First-principles data

Cs2AgSbCl6 double perovskite (Fm-3m) / G0W0 with the Bethe-Salpeter equation (from r2SCAN) / lowest direct excitonic transition energy from G₀W₀ and the Bethe–Salpeter equation 3.40 eV / calculated electron–hole binding energy counted in the optical gap E_opt 0.47 eV
orthorhombic Na2GdCl5 (Pnma) / r2SCAN / modulus of rigidity (G) 12 GPa / tensile modulus 30 GPa
Zn3CoFe8O16 (P-4m2) / r2SCAN+U / modulus of rigidity (G) 75 GPa / tensile modulus 197 GPa
rhombohedral Fe8Co (R-3) / r2SCAN / modulus of rigidity (G) 64 GPa / tensile modulus 172 GPa